Calculated properties

[HSE06 on r2SCAN geometries] interstitial Co solute atom in hydrogenated amorphous silicon carbonitride SiCN:H (21% H), in charge state +1, EF = (E_VBM + E_CBM)/2, averaged over the most favourable site per cell (remark: not checked against measurements; the glass is a bond-switching model; the guest binds to a flaw of the glass in some cells; the glass settled further in some cells): solution energy (against a free Co atom) = -2.64 eV
[DFT-PBEsol] individual P atom on an uncovered InAs(110) substrate (remark: the same calculation in r2SCAN+rVV10 missed its lab check on barriers; the adatom is metastable, as it's lower once it enters or rearranges the surface; it may sink or react before it hops; probably depends on the cell's size): hopping diffusion barrier in the easiest direction = 0.516 eV
[PBEsol ΔSCF on r2SCAN geometries] m-HfO2(010) between Pt(111) electrodes, O atom (bonded to 3 Hf at 1.99 to 2.16 Å; 2.7 Å from the defect's centre; 4.4 Å into the monoclinic HfO2(010) from the electrode's outer plane) at H on O's site (1.7 Å into the monoclinic HfO2(010) from the electrode's outer plane) in a stack (remark: atoms' shifts narrowly missed their lab check; one small model of the interface; the oxide's binding energies are probably too high): core-level O 1s binding energy (from the Fermi level, calibrated to one measured line) = 530.38 eV
[RPBE on r2SCAN geometries] WC (P-6m2), Au migration by the vacancy mechanism, on W's site, paired with a vacancy of W (remark: not checked against measurements): solute-vacancy binding energy (positive if they attract) = 1.19 eV
[ωB97M-V/SMD//B3LYP-D4 with 12 explicit outer waters] [CeF3(OH)(H2O)3]− in water, capped octahedral, doublet: total intrinsic atomic orbital charge on the outer waters = -0.22 e
[r2SCAN+rVV10 on rescaled r2SCAN geometries] IrSi (Pnma), one Cl atom captured by the Si monovacancy, Cl with 6 Ir and 2 Si neighbors, incl. vacancy formation, μ_Cl from HCl with H2 released, μ_Si from pure Si (remark: not checked against measurements): solution energy (without zero-point energy) = 4.61 eV, solution energy (with zero-point energy from r2SCAN) = 4.60 eV
[transition-state theory on PBEsol] single Ir adatom at a B-type step on Ir(111) with Co in every other edge site (remark: the same calculation in r2SCAN+rVV10 missed its lab check on barriers; the adatom is metastable, as it's lower once it enters or rearranges the surface; the added element's arrangement is assumed): rate per path of hopping along the step's foot (25 °C) = 0.043 s⁻¹, rate per path of hopping along the step's foot (100 °C) = 22 s⁻¹, rate per path of hopping along the step's foot (250 °C) = 27000 s⁻¹, rate per path of hopping along the step's foot (400 °C) = 1.4e+06 s⁻¹
[DFT-r2SCAN] Al3InAs4 (P-43m), Sc replacing In, ordered phase of the alloy: Bader charge of the Sc atom (defect charge 0) = 1.69 e
[r2SCAN ΔSCF on r2SCAN+rVV10 geometries] clean (111) surface of copper, surface Cu atom (bonded to 9 Cu, and to Al of the adsorbate; level with the adsorbate-free surface's top heavy atom; Cu-Cu 2.47 to 2.57 Å, Cu-adsorbate Al 2.83 Å) beside the adsorbed product of the step AlMe3 → AlMe2* + Me*, areal coverage of 1.14 per square nanometer (remark: its lab check passed, but had no case like this; the product may have lower forms): core-level Cu 2p3/2 binding energy (from the Fermi level, calibrated to one measured line) = 932.62 eV, core-level Cu 2p3/2 binding-energy shift (relative to the substrate's own line) = -0.19 eV, initial-state part of the Cu 2p3/2 shift (relative to the substrate's own line) = -0.28 eV, final-state (screening) part of the Cu 2p3/2 shift (relative to the substrate's own line) = 0.09 eV
[RPBE//r2SCAN+rVV10] (-111) crystal plane of beta-phase ZrF4, as a surface, ligand transfer F* + AlH(CH3)2 → H* + AlF(CH3)2, which hands H to a top Zr atom (originally bonded to 6 F), surface unit cell of 1.80 nm² (remark: not checked against measurements): adsorption energy before reaction (negative if bound) = -0.38 eV, reaction energy (from the separated reactants to the separated products) = 0.57 eV, reaction energy (from the separated reactants to the adsorbed products, before desorption) = -0.13 eV, desorption energy of the gaseous product = 0.70 eV, reaction energy (from the separated reactants to the separated products, in the surface's lowest form found) = 0.21 eV
[harmonic transition-state theory on RPBE//rev-vdW-DF2] reaction Ru(EtCp)2* → Ru(EtCp)* + (EtCp)* on Al/Ru-terminated RuAl(110) (remark: the saddle is mainly another motion than the bond's breaking; the reactant is unbound in this method, so this means little): log10 of the forward rate constant in s⁻¹ (200 °C) = -9.4, log10 of the forward rate constant in s⁻¹ (300 °C) = -5.5, log10 of the forward rate constant in s⁻¹ (400 °C) = -2.7
[ωB97M-V/SMD//B3LYP-D4] hydrolytic cleavage of the silicon–carbon bond in Si(OH)3-CH2Si(OH)3 (a molecular model for SiC or SiCO) by H3O⁺ in aqueous acid, 3 additional explicit water molecules, 1 M etchant, dissociative pathway (remark: this method missed its lab check; the change with temperature is unreliable; probably too high, as the hydronium must stay beside the bond): Gibbs energy barrier at 80 °C (largest rise from the reactants or any minimum reached first) = 176.0 kJ/mol, log10 of the Eyring rate per bond in s⁻¹ (80 °C, 1 mol/L of etchant) = -13.2, Gibbs energy barrier at 160 °C (largest rise from the reactants or any minimum reached first) = 192.8 kJ/mol, log10 of the Eyring rate per bond in s⁻¹ (160 °C, 1 mol/L of etchant) = -10.3
[DFT-r2SCAN] amorphous In-Zn-O with In:Zn = 1:5, O atom (bonded to 4 Zn; 3.09 Å from the defect) at an O vacancy with one H 2.2 Å away (charge -1; as H on metal; the missing O was bonded to 4 Zn; the metals nearest to the vacant site are Zn at 1.6 Å, Zn at 1.6 Å, Zn at 1.9 Å, Zn at 2.3 Å and Zn at 3.4 Å) (remark: not checked against measurements; a learned potential made the glass; it may ionize in a larger cell; metals trap two of the electrons, and in HSE06 such forms are almost never as stable as charge +1; without the cell's charged background, about 0.2 eV higher per unit of positive charge; with the core hole its sign may differ): initial-state O 1s binding-energy shift (relative to its element's mean in the defect-free film) = -0.52 eV, initial-state O 1s binding-energy shift (relative to the same atom without the defect) = -0.10 eV
[PBEsol ΔSCF on r2SCAN+rVV10 geometries] clean NiSi(010) surface (indexed in Pnma with b as the shortest axis), C atom (bonded to H, 2 C and Co; one of 5 alike) of intact adsorbed CoCp2, areal coverage of 0.89 per square nanometer (remark: its lab check passed, but had no case like this; the thin slab distorts; the surface is metastable, as it has a lower form; partly dissociated, with a bond stretched by over 18%; a bond of the surface opens): core-level C 1s binding energy (from the Fermi level, calibrated to one measured line) = 284.68 eV
[G0W0@ωB97X-D3(BJ)//ωB97X-D3(BJ)] gaseous MoSF2, name: difluorosulfidomolybdenum (remark: not checked against measurements): binding energy of occupied level 13 (counted from the highest, with levels of like energy grouped) = 35.8 eV
[r2SCAN+rVV10] a free-standing (111) film of 6 cation layers cut from monoclinic (P21/c) HfO2, bare, doped with 2 La for Hf and 1 O vacancy per 49 Å² cell, dopants in the middle layers (remark: not checked against measurements): solution energy (taking up hexagonal La2O3 and giving off monoclinic HfO2) = 0.947 eV per La, magnitude of the change on doping in the vacuum-level step = 0.11 eV
[PBEsol ΔSCF on HSE06 geometries] Al2SiO5 on GaN(0001), N atom (bonded to 1 Ge at 1.90 Å and 3 Ga at 1.98 to 2.00 Å; bonded to the added Ge; 1.5 Å into the GaN from the interface at the Ga face (0001) of GaN) at a Ga dangling bond (backed by three N) with Ge in place of the Ga (charge +1; spin moment 1 μB; 0.9 Å into the GaN from the interface at the Ga face (0001) of GaN) in a stack (remark: atoms' shifts narrowly missed their lab check; one small model of the interface): initial-state part of the N 1s shift (relative to the mean line inside the GaN without the defect) = 0.88 eV, final-state (screening) part of the N 1s shift (relative to the mean line inside the GaN without the defect) = -0.09 eV
[PBEsol on r2SCAN+rVV10 geometries] orthorhombic (Pca2_1) HfO2(001) ferroelectric capacitor with Ti-terminated TiN(111) electrodes at zero bias, 8 cation planes thick, rock-salt TiN strained to fit the film, abrupt single-domain model, polarization counted from cubic fluorite, with 1 O added for each outermost cation at its top interface, polarized away from the top interface (remark: not checked against measurements): out-of-plane electric field in the film (negative if it opposes the polarization) = -1.3 MV/cm
[r2SCAN on HSE06 geometries] alpha-Al2O3 (R-3c), Sc replacing Al, charge -1, spin 1/2, about C1 symmetry, nucleus: O with 4 Al at 1.85 to 1.97 Å, 3.32 Å from the atom with the most spin, mean of 2 alike: quadrupole coupling eQVzz/h of ¹⁷O = 2.21 MHz, net spin on the atom (in its Voronoi cell) = 0.023 electrons
[DFT (LDA)] wurtzite ZnO doped with 33.3% Mn on the cation sites, σ = 0, Zn32Mn16O48 SQS (one configuration), homogeneous P reversal, wurtzite → h-BN-like → inverted wurtzite (remark: not checked against measurements; an electronic state is unsure; a structure has almost no gap, so the k-mesh may be too coarse): switching barrier = 91.2 meV per formula unit, energy of the reversed state relative to the start, with the dopants left in place = 0.2 meV per formula unit
[DFT-r2SCAN] monoclinic HfO2 (P21/c), N–N defect pair (N_O–N_O), O sites: CN = 4 to Hf, d_avg = 2.20 Å, and CN = 4 to Hf, d_avg = 2.20 Å, M = 0 μB (q = 0), 1 μB (q = -1), metastable at q = 0 (remark: one charge is never the lowest (negative U); a lower electronic state was found; such values missed their lab check): relaxation energy (charge 0, from the geometry of charge -1) = 1.81 eV, Huang Rhys factor (charge 0, from the geometry of charge -1) = 43, effective phonon energy (charge 0, along the 0/-1 configuration coordinate) = 39 meV, relaxation energy (charge -1, from the geometry of charge 0) = 3.01 eV, Huang Rhys factor (charge -1, from the geometry of charge 0) = 92, effective phonon energy (charge -1, along the 0/-1 configuration coordinate) = 31 meV
[DFT (LDA)] wurtzite GaN with Sr on 4.17% of the cation sites and Si on 4.17% of the cation sites, stress-free, one quasi-random Ga44Sr2Si2N48 cell, lowest unconstrained path found for polarization reversal in 48 formula units (remark: not checked against measurements): switching barrier = 111.6 meV per formula unit
[r2SCAN+rVV10] hydrogen-covered germanium (110) surface, reaction GaCl3(g) + H* → GaCl2* + HCl(g) (exchange with a surface group; the two bonds swap partners) at a surface Ge atom, surface cell area 1.36 nm²: length of the new Ga-Ge bond in the product = 2.41 Å
[r2SCAN+rVV10] α-cristobalite SiO2(101) with 4.9 single silanols per nm², reaction Al-O-H* + Zr(NMe2)4 → Al-O-Zr(NMe2)3* + HNMe2 (next cycle's ligand exchange; following O-H* + AlMe3 → O-AlMe2* + CH4 and then O-AlMe2* + H2O → O-AlMe(OH)* + CH4 and then O-AlMe(OH)* + H2O → O-Al(OH)2* + CH4; the grafted Al is bonded to one O and one OH of the surface), 1.63 nm² cell (remark: includes a rearrangement of the surface; the starting surface has a lower form): zero-point correction to the adsorption energy before reaction = 0.07 eV
[r2SCAN ΔSCF on r2SCAN+rVV10 geometries] hydroxylated monoclinic ZrO2(-111) surface (4.5 bridging OH/nm²), surface Zr atom (bonded to 6 O, and to N of the adsorbate; 1.4 Å below the adsorbate-free surface's top heavy atom) beside intact adsorbed Hf(NMe2)4, areal coverage of 0.75 per square nanometer (remark: its lab check passed, but had no case like this; its calibration, in a metal, may not carry over; a bond of the surface opens; less sure for a transition metal in a compound): core-level Zr 3d5/2 binding energy (from the vacuum level of the adsorbate-free surface, calibrated to one measured line) = 186.02 eV
[DFT-r2SCAN] wurtzite GaN (P63mc), N–B defect pair (N_i–B_Ga), charge +1, Cs symmetry, local vibrational mode: the 2nd highest of 8: harmonic wavenumber = 807 cm-1, harmonic wavenumber (¹⁰B in place of ¹¹B at the defect's B) = 829 cm-1
[ωB97X-D3(BJ)] pre-reactive complex for gas-phase oxygen atom transfer, RuH2(PF3)3 + N2O -> RuH2(O)(PF3)3 + N2, calculated as a singlet: entropy at 298 K and 1 bar relative to the separated reactants = -155.8 J/(mol K), Ru-N distance (additional bond between the two reactants) = 2.14 Å, Ru-N Mayer bond order (additional bond between the two reactants) = 0.17, total Hirshfeld charge on the first reactant's atoms = -0.09 e
[RPBE] ZrSi (Cmcm), interstitial C next to a vacancy of Zr (remark: not checked against measurements): formation energy relative to that of C's most stable site (extreme Zr-rich limit, where a native defect costs no energy) = 5.68 eV, formation energy relative to that of C's most stable site (extreme Si-rich limit, where a native defect costs no energy) = 0.36 eV, formation energy relative to that of C's most stable site (chemical potentials midway between their two extremes) = 2.17 eV
[optB88-vdW//rev-vdW-DF2] CHOH adsorbed on Rh(211) precovered with 9.4 CO per nm², 1.07 nm² cell (remark: the same calculation in rev-vdW-DF2 missed its lab check on clean surfaces; an adsorbed state may be short-lived): change in adsorption energy from the clean surface (positive if weaker) = 0.53 eV
[DFT-r2SCAN] MgZnO2 (space group 26, Pmc2₁) with an W concentration of 6.6×10²⁰ cm⁻³ on Mg sites (3.12% of them), ordered alloy, periodic array of neutral dopants, at the undoped r2SCAN lattice, site symmetry m (remark: not checked against measurements; another form is close in energy, and other methods may prefer it): mean nearest-neighbor distance of W = 2.020 Å, shortest nearest-neighbor distance of W = 1.941 Å, longest nearest-neighbor distance of W = 2.255 Å, displacement of W from the lattice site = 0.36 Å, magnetic moment per dopant = 2.82 μB, mean nearest-neighbor distance of the replaced atom in the undoped host = 1.964 Å
[r2SCAN-D4//ωB97X-D3(BJ)] gas-phase dissociative ionization e⁻ + Mg(OH)(dmap) → Mg(dmap)⁺ + OH + 2 e⁻, dmap: 1-dimethylamino-2-propoxo (remark: not checked against measurements): thermochemical threshold energy at 0 K = 10.66 eV
[r2SCAN+rVV10] polar orthorhombic (Pca21) ZrO2 with Sr on 3.12% of the cation sites and W on 3.12% of the cation sites, stress-free, one quasi-random Zr30SrWO64 cell, uniform polarization reversal through the tetragonal structure (remark: this method missed its lab check; real films switch at far lower fields): intrinsic coercive field from the path's steepest slope (forward) = 9.3 MV/cm, intrinsic coercive field from the path's steepest slope (backward) = 7.0 MV/cm